First-principles data

| crystal | symmetry | system | theory | remark | result |
|---|---|---|---|---|---|
| monoclinic Hg2Sn4S3Te3 | #6 | - | GGA-PBEsol | - | photon energy at which the absorption coefficient reaches 10 μm⁻¹ 1.018 eV; reflectivity R(λ = 589 nm) 51.10 %; real part of the complex refractive index at 589 nm 4.129; imaginary part of the refractive index at 589 nm 2.733; real part of the complex refractive index at 193 nm 1.279; imaginary part of the refractive index at 193 nm 1.896 |
| trigonal FeMn2Sr3O9 | #156 | Rb_Sr defect (site 2 of 3), site fraction 1/9 | r²SCAN | - | spin polarization around the Fermi energy 29.24 %; net spin magnetization integrated over the cell 11 μ_B; maximum site-projected spin moment 2.939 μ_B |
| GdPd2Si | Pnma | (100) surface, 11.0 Å film | HISS | - | calculated E_g 0.0 eV |
| Al8C3N4 | R-3m | Cu substituting for Al (next to 1 C and 3 N), 1 in 24 | optPBE-vdW | - | density of electronic states g(E) within roughly 0.4 eV on either side of the Fermi level 0.200 states/eV per atom; spin polarization around the Fermi energy -17.63 %; net spin magnetization integrated over the cell 1.433 μ_B; maximum site-projected spin moment 0.413 μ_B |
| monoclinic Y2La3Se6 | #12 | S_Se defect (next to 3 Y), site fraction 1/18 | HSE06+D3(BJ) | - | density of electronic states g(E) within roughly 0.4 eV on either side of the Fermi level 0.257 states/eV per atom |
| tetragonal GaNi4Fe3 | #139 | V_Ga× defect, vs. pure elements, 32 atoms/cell | N12 | doubtful: it includes the strain energy of another functional's geometry | E_form 3.0 eV |
| tetragonal Be2RaP2 | #139 | - | HISS | - | calculated E_g 1.2 eV |
| rhombohedral Y8SiAs4S3 | #166 | Bi_As defect (site 1 of 2), site fraction 1/8 | r2SCAN+D3(BJ) | - | density of electronic states g(E) within roughly 0.4 eV on either side of the Fermi level 0.229 states/eV per atom |
| orthorhombic Zr2BN | #63 | (001) surface, slab thickness = 9.5 Å | BEEF-vdW | - | electron work function 3.5 eV |
| Cu2HgSiS4 | Pmn21 | Nb substituting for Si, 1 in 4 | MACE-MPA-0 (machine-learned potential) | - | energy of substitution -0.4 eV |
| inverse Heusler Mn2CoGe | F-43m | (110) surface, 4.0 Å film | r²SCAN | doubtful: the run may have ended in a false, metastable or unconverged electronic or spin state | total magnetic moment per atom 2.2 μB per atom |
| rhombohedral MoZr2HfC4 | #160 | V_Hf× defect, 32-atom supercell | GGA-PBEsol | - | density of electronic states g(E) within roughly 0.4 eV on either side of the Fermi level 0.363 states/eV per atom |
| SrCuIn3 | I4mm | Fe substituting for Cu, 1 in 5 | r²SCAN | doubtful | net spin magnetization integrated over the cell 2.916 μ_B |
| CoAl5 | I4/mcm | neutral Al-on-Co antisite, 24-atom cell | DFT-LDA | - | density of electronic states g(E) within roughly 0.4 eV on either side of the Fermi level 0.347 states/eV per atom |
| SiC | - | P_Si defect in a sheet, 4.17% P-doped | r²SCAN | - | net spin magnetization integrated over the cell 1 μ_B; maximum site-projected spin moment 0.153 μ_B |
| CaAg2TeSe4 | Imma | - | HSE | - | calculated E_g 0.0 eV |